formula  space group  system  theory  result
La5PSe4  I4/mmm  neutral interstitial P (P_{i}), 30-atom cell  r2SCAN+D3(BJ)-ATM  density of states within about 0.4 eV of the Fermi level 0.398 states/eV per atom
PtPdCaGe2  Cmme  substitutional Si on the Ge site (SiGe) (5-fold site), 1 in 12  DFT-PBEsol  density of states within about 0.4 eV of the Fermi level 0.481 states/eV per atom
Au2RhSc  P4/mmm  substitutional Hf on the Sc site (HfSc), 1 in 8  DFT-HSE06  density of states within about 0.4 eV of the Fermi level 0.172 states/eV per atom
Cu2SrO3  Cmmm  -  OFR2  density of states within about 0.4 eV of the Fermi level 0.306 states/eV per atom
Pt4TaY2Ge3  C222  substitutional Au on the Pt site (AuPt) (site 3 of 3), 1 in 12  DFT-PBEsol  density of states within about 0.4 eV of the Fermi level 0.556 states/eV per atom
CrTiMn2Te6  R3  neutral Mn vacancy (VMn) (next to 1 Cr and 6 Te), 30-atom cell  DFT-r2SCAN  density of states within about 0.4 eV of the Fermi level 0.527 states/eV per atom; spin polarisation near the Fermi level 23.23 %; net spin moment of the cell 11.21 μB; largest spin moment on one atom 4.342 μB
Ga4Cr  R-3m  substitutional Co on the Cr site (CoCr), 1 in 5  r2SCAN+rVV10  density of states within about 0.4 eV of the Fermi level 0.275 states/eV per atom
Ca2VIr3  P63/mmc  Mo substituting for V, 1 in 6  DFT-PBEsol  density of states within about 0.4 eV of the Fermi level 0.708 states/eV per atom